DFT results

| crystal | case | functional | remark | harmonic vibrational frequency [cm-1] |
|---|---|---|---|---|
| otherwise H-covered Si(110) | band of the Ge-H stretch of GeH3 bonded to Ge (one mode per cell) at the reacting site before the step GeH3* → GeH* + H2(g) (at two bonded surface atoms (Ge-GeH3 and Ge-H)), 1.3 nm² cell | rev-vdW-DF2 | - | 2088 |
| α-cristobalite SiO2(101) surface with 4.9 single silanol groups per nm² | band of the symmetric N-C stretch of CH3 bonded to N (mixed with the rock of CH3 bonded to N; one mode per cell) at the reacting site after the step O-H* + SiMe2(NMe2)2 → O-SiMe2(NMe2)* + HNMe2, slab model with a cell area of 1.6 nm² | r2SCAN+rVV10 | such values missed their lab check in r2SCAN+rVV10; the product may have lower forms | 952 |